compound & space group & experiment & functional & remark & result \\
\hline
Cd$_{2}$PdO$_{4}$ & Pbam, #55 & - & DFT (r2SCAN) & - & 4d-projected electron count per Cd site in the occupied bands 9.9; band center ε_4d − E$_{VBM}$ of occupied Cd states -7.19 eV; 4d-projected electron count per Pd site in the occupied bands 7.9; band center ε_4d − E$_{VBM}$ of occupied Pd states -3.91 eV; 2p-projected electron count per O site in the occupied bands 5.1; band center ε_2p − E$_{VBM}$ of occupied O states -3.15 eV \\
Ca$_{2}$AuAl$_{7}$ & P$\bar{4}$m2, #115 & - & DFT (r2SCAN) & - & interband contribution to ε$_{2}$ at 3 eV 17; interband contribution to ε$_{2}$ at 5 eV 4.8 \\
Pu$_{2}$Ni$_{4}$GaSi$_{3}$ & P$\bar{4}$m2, #115 & - & DFT (r2SCAN) & - & D(E$_{F}$) 0.91 per eV per atom \\
Ho3Cu3Sb4 & I-43d & - & DFT (r2SCAN) & - & average Bader volume of Ho 16.7 Å3; average Bader volume of Cu 15.8 Å3; average Bader volume of Sb 29.4 Å3 \\
Ca4HfTa3N8 & R-3m & - & DFT (r2SCAN) & metallic, and in good metals electrons carry most of the heat & ratio of bulk to shear moduli (K/G) 1.33; longitudinal wave speed c$_{L}$ 6.99 km/s; transverse acoustic velocity 4.28 km/s; v$_{m}$ 4.73 km/s; Θ$_{D}$ 611 K; minimum lattice contribution to the thermal conductivity 1.6 W m⁻¹ K⁻¹ \\
PuAlSiH & P$\bar{6}$m2, #187 & - & DFT (r2SCAN) & - & mean Bader charge on plutonium atoms 1.26 e; mean Bader charge on aluminum atoms 1.79 e; mean Bader charge on silicon atoms -2.30 e; mean Bader charge on hydrogen atoms -0.75 e \\
MnFeSb & Pnma, #62 & - & DFT (r2SCAN) & - & 5p-projected electron count per Sb site in the occupied bands 4.0; E$_{F}$-referenced center of mass of the occupied Sb 5p partial DOS -3.85 eV \\
Y$_{6}$Ru$_{5}$Pd & Immm, #71 & - & DFT (r2SCAN) & - & 4d-projected electron count per Y site in the occupied bands 2.0; E$_{F}$-referenced center of mass of the occupied Y 4d partial DOS -1.89 eV; 4d-projected electron count per Ru site in the occupied bands 7.5; E$_{F}$-referenced center of mass of the occupied Ru 4d partial DOS -1.47 eV; 4d-projected electron count per Pd site in the occupied bands 9.3; E$_{F}$-referenced center of mass of the occupied Pd 4d partial DOS -3.34 eV \\
ZnBeGe$_{2}$N$_{4}$ & I$\bar{4}$, #82 & - & GW (G0W0 from r2SCAN) & - & calculated direct band gap 4.13 eV; quasiparticle renormalization factor Z at the VBM 0.79; CBM quasiparticle weight Z 0.82; calculated fundamental gap including spin–orbit effects 4.13 eV; calculated minimum vertical band gap in the presence of SOC 4.13 eV \\
CdAlRhS$_{4}$ & P4$_{1}$22, #91 & - & DFT (r2SCAN) & - & formation energy -0.94 eV per atom \\
Pd$_{3}$S & Cmcm, #63 & Pd3S (Ama2): density = 9.58 g/cm³ (single crystal) & DFT (r2SCAN) & - & modulus of elasticity in shear 42.4 GPa; E-modulus 114 GPa; Poisson's ratio σ 0.35; density ρ 9.24 g/cc; bulk modulus of elasticity 107 GPa; universal anisotropy index A^U 1.2 \\
BaCuIn$_{4}$ & Cmcm, #63 & - & DFT (r2SCAN) & - & L* value 87; CIELAB a* (+ red, − green) 1; yellowness (b*) 3; chroma in the CIE L*a*b* colour space 3 \\